DFT results

Compound; Space group; Theory; Remark; Result
tetragonal Nb₂O₅; #139; PBE; doubtful; cell length c 9.648 Å
tetragonal CsLiCdF₄; #123; rVV10; -; average volume per atom 20 Å^3/atom
tetragonal AuCu₂; #139; PBE; -; theoretical band gap Eg 0.0 eV
trigonal TiSiC₂; #156; PBE; -; theoretical band gap Eg 0.8 eV